First-principles data

At the r2SCAN+rVV10 level, an YScSe₃(0 1 1) slab (No. 63) shows an E_surf of 0.7 J/m².
According to r²SCAN, Tl₂Nb₃Se₆ (No. 155) has a formation enthalpy of -0.9 eV/atom.
According to r2SCAN, intrinsic part, bands filled at 300 K, NaPd₄Tl₆ (No. 121) has a spin Hall conductivity (r2SCAN) of 456 ħ/e S/cm.
According to r2SCAN+rVV10, TeSe₂ (No. 164) has a ρ of 5.76 g/cm3, an E_compound − E_competing phases of 12 meV/atom and a cohesive energy (E_coh) of 2.64 eV/atom.
According to r²SCAN, NdPd₂O₄ (No. 88) (remark: 4f moments left out) has a net spin moment of 0.0 Bohr magnetons per atom.
At the HSE06 level, In2SiO5 (Pnnm) shows a V/N of 14 A^3/atom.
According to r²SCAN, Cd₂ScSbO₆ (No. 146) has a V/N of 12 A^3/atom.
At the r²SCAN level, TaV₅C₄ (No. 12) shows a net spin moment of 0.0 Bohr magnetons per atom.
According to r2SCAN, with independent particles, LiSmSn (No. 186) has an imaginary part of the film's refractive index at 193 nm of 2.12, a 193 nm refractive index (RI) of the film of 0.78 and a thickness for OD 3 at 193 nm of 54 nm.
At the r2SCANh, of the electrons alone, at long wavelengths level, Sr₂CaWO₆ (No. 59) shows a birefringence magnitude of 0.034 and an index of refraction (n) of 1.941.
At the r²SCAN level, an YGa₃(2 2 1) slab (No. 221) shows an E_surf of 0.8 J/m².
According to r²SCAN, a Li₅NbO₅(1 0 0) slab (No. 12) has an E_surf of 0.8 J/m².
According to r2SCAN+rVV10, from the Fermi surface, Nb₃Te₂ (No. 139) has a direction-averaged plasma frequency of 4.13 eV.
According to HSE06 with independent particles, at 193 nm, lambda-LaBO₃ has a 193 nm birefringence with the HSE06 hybrid functional (if the photon energy is less than the direct gap) of 0.135 and a refractive index n at 193 nm from the HSE06 band structure (below the direct band gap) of 2.12.
At the r2SCAN, from the Fermi surface level, Cu5Sn2 (Cmcm) shows a direction-averaged plasma frequency of 7.48 eV.
At the r²SCAN level, In₄Sb₂Se₉ (No. 165) shows a r2SCAN-BTE κl ∥ a at 300 K of 0.74 W m-1 K-1, a BTE-calculated b-direction phonon thermal conductivity κph at 300 K in r2SCAN of 0.74 W m-1 K-1, a κL,c(300 K) from DFT (r2SCAN) + phonon BTE of 0.90 W m-1 K-1, a r2SCAN BTE mean free path Λ50 at 50% thermal conductivity accumulation at 300 K of 11.3 nm, a mean κ_lat at 300 K with no phonon–isotope scattering (r2SCAN phonon BTE) of 0.80 W m-1 K-1 and a relative weight of four-phonon processes in the scattering of heat-conducting phonons at 300 K (r2SCAN Boltzmann transport) of 10.3 %.